Computed values

Formula  System  Functional  Remark  Result
Ni_5 cluster on the clean TiN(100) surface  lowest in energy among the heaped or upright isomers  r²SCAN+rVV10  -  smallest Ni-Ni separation within the cluster 2.34 Å; nearest-neighbour distance to surface N 1.83 Å; sum of the Bader charges of the cluster atoms -0.47 e; net spin magnetisation of the cluster by Hirshfeld partitioning 1.2 μ_B; adhesion energy from a single-point free-cluster reference at the supported geometry (positive if bound) 7.83 eV
3-atom Ni cluster on bare NiSi(010), in the setting Pnma, whose b is the shortest axis  lowest-energy configuration found, surface reaction allowed  r²SCAN+rVV10  may include a change of the surface itself; it reacts with the surface, and a lower structure may well be missing; the thin slab distorts; the surface is metastable, as it has a lower form  smallest Ni-Ni separation within the cluster 2.57 Å; nearest-neighbour distance to surface Si 2.22 Å; sum of the Bader charges of the cluster atoms -0.90 e; net spin magnetisation of the cluster by Hirshfeld partitioning 0.0 μ_B; adhesion energy from a single-point free-cluster reference at the supported geometry (positive if bound) 13.58 eV
adsorbed nickel cluster of 4 atoms on clean distorted cubic TaN(100)  lowest-energy structure lying parallel to the surface  GGA-PBEsol  a soft, vacancy-free slab, unlike the real crystal; the flat form isn't level  smallest Ni-Ni separation within the cluster 2.31 Å; nearest-neighbour distance to surface N 1.82 Å; sum of the Bader charges of the cluster atoms -0.55 e; net spin magnetisation of the cluster by Hirshfeld partitioning 0.0 μ_B; adhesion energy from a single-point free-cluster reference at the supported geometry (positive if bound) 9.07 eV
5-atom Ni nanocluster on the CH3-capped Si(111) surface, one CH3 per top Si atom  lowest-energy structure lying parallel to the surface  r²SCAN+rVV10  may include a change of the surface itself; an atom lies within the surface; the flat form isn't level  smallest Ni-Ni separation within the cluster 2.56 Å; nearest-neighbour distance to surface H 1.73 Å; sum of the Bader charges of the cluster atoms -1.72 e; net spin magnetisation of the cluster by Hirshfeld partitioning 0.0 μ_B; adhesion energy from a single-point free-cluster reference at the supported geometry (positive if bound) 13.05 eV
clean W-terminated WC(0001) surface with an adsorbed Ni_5 cluster  lowest-energy structure lying parallel to the surface  r²SCAN+rVV10  -  smallest Ni-Ni separation within the cluster 2.57 Å; nearest-neighbour distance to surface W 2.37 Å; sum of the Bader charges of the cluster atoms -1.76 e; net spin magnetisation of the cluster by Hirshfeld partitioning 0.0 μ_B; adhesion energy from a single-point free-cluster reference at the supported geometry (positive if bound) 15.61 eV
Ni3/Ru(0001)  lowest-energy structure lying parallel to the surface  r²SCAN+rVV10  -  smallest Ni-Ni separation within the cluster 2.39 Å; nearest-neighbour distance to surface Ru 2.42 Å; sum of the Bader charges of the cluster atoms 0.13 e; net spin magnetisation of the cluster by Hirshfeld partitioning 2.4 μ_B; adhesion energy from a single-point free-cluster reference at the supported geometry (positive if bound) 8.72 eV
a 6-atom Ni cluster on bare MgO(100)  lowest heaped or upright form  r²SCAN+rVV10  -  smallest Ni-Ni separation within the cluster 2.27 Å; nearest-neighbour distance to surface O 1.96 Å; sum of the Bader charges of the cluster atoms -0.45 e; net spin magnetisation of the cluster by Hirshfeld partitioning 4.3 μ_B; adhesion energy from a single-point free-cluster reference at the supported geometry (positive if bound) 4.43 eV
Ni5/Co(0001)  lowest in energy among the heaped or upright isomers  RPBE  -  smallest Ni-Ni separation within the cluster 2.39 Å; nearest-neighbour distance to surface Co 2.34 Å; sum of the Bader charges of the cluster atoms -0.10 e; net spin magnetisation of the cluster by Hirshfeld partitioning 4.4 μ_B; adhesion energy from a single-point free-cluster reference at the supported geometry (positive if bound) 7.42 eV